Calculated properties

1. trigonal ordered Na0.5Li0.5BeP (P-3m1, No. 164), neutral lithium-site vacancy (VLi), 54-atom cell, from the pure elements: mBEEF (remark: doubtful: it includes the strain energy of another functional's geometry) defect formation enthalpy ΔH_f 2.59 eV
2. rhombohedral CoPdPt2 (11-20) (R-3m, No. 166), 5.4 Å film: WC electronic density of states near the Fermi level (within about 0.2 eV) 1.364 states/eV per atom, spin polarization ratio near the Fermi energy -22.45 %, maximum site-projected spin moment 2.134 Bohr magnetons
3. tetragonal Al2NiPt (I-4m2, No. 119), neutral platinum-site vacancy (VPt), 36-atom cell, from the pure elements: OFR2 (remark: doubtful: it includes the strain energy of another functional's geometry) defect formation enthalpy ΔH_f 2.44 eV
4. tetragonal AuCa2Pd3Si4 (P-4m2, No. 115), neutral palladium-site vacancy (VPd) (site 3 of 3), 40-atom cell, from the pure elements: LDA (remark: doubtful: it includes the strain energy of another functional's geometry) defect formation enthalpy ΔH_f 1.94 eV
5. tetragonal AuCuInPt (I-4m2, No. 119), manganese dopant on a platinum site (MnPt), 1 in 8: HSE06 substitutional energy 0.96 eV
6. monoclinic AgSrTe3V (100) (P21/m, No. 11), 7.6 Å film: HISS ionization potential 5.22 eV
7. cubic AgScZn2 (F-43m, No. 216), magnesium dopant on a silver site (MgAg), 1 in 8: r2SCAN+SOC electronic density of states near the Fermi level (within about 0.4 eV) 0.367 states/eV per atom
8. trigonal CoNi2PtSi5 (P3m1, No. 156): r²SCAN E_f -0.36 eV/atom
9. Mg2V2O7 (C2/m), (110) surface, 15.1 Å film: r²SCAN γ_surf 0.68 J m⁻²
10. Hf6VAs2 (P-62m): WC electronic density of states near the Fermi level (within about 0.2 eV) 0.717 states/eV per atom
11. LiTiSi2O6 (C2/c), (110) surface, 12.6 Å film: PBEsol+U (remark: doubtful: it includes the strain energy of another functional's geometry) γ_surf 0.84 J m⁻²
12. Co2CuNi2, thin film exposing the (10-10) face, about 8 Å thick (on the ordered crystal's own axes), with Pd for the outermost Ni: r²SCAN electronic density of states near the Fermi level (within about 0.2 eV) 0.762 states/eV per atom, spin polarization ratio near the Fermi energy -61.96 %, maximum site-projected spin moment 2.129 Bohr magnetons
13. monoclinic BiS3Sb (C2/m, No. 12): r2SCAN+D3(BJ) computed smallest direct gap 1.117 eV
14. monoclinic ordered HfS0.2Se1.6Te0.2 (Cm, No. 8): r2SCAN+rVV10 E_f -1.52 eV/atom
15. hexagonal InMgY (P-62m, No. 189): optB88-vdW electronic density of states near the Fermi level (within about 0.4 eV) 0.358 states/eV per atom
16. tetragonal AgCa2 (I4/mmm, No. 139): MACE-MPA-0 (machine-learned potential) Hill shear modulus 14.50 GPa, E_Hill 36.21 GPa, stiffness matrix element C11 47.81 GPa, stiffness matrix element C12 12.73 GPa, stiffness matrix element C13 15.40 GPa, stiffness matrix element C33 35.08 GPa